Simulation summary

spin-polarised G0W0@r2SCAN (with r2SCAN+U's spin-orbit coupling added) gives Mg₃Cu₂O₅ (C2/m, monoclinic) (start: r²SCAN) a spin–orbit-corrected G₀W₀(r²SCAN) bandgap of 3.14 eV, an energy separation between spin-up and spin-down conduction band minima from single-shot GW on r2SCAN with SOC of 0.00 eV and a spin-orbit-corrected offset of the lowest empty d level above EC in single-shot GW starting from r2SCAN of 0.00 eV.